Computed values

Formula	Space group	Theory	Shortest Cu–X distance (X in the first shell) [Å]	Longest Cu bond length in the first coordination shell [Å]
RbTlCuAuI4	C2	HSE06	2.462	2.832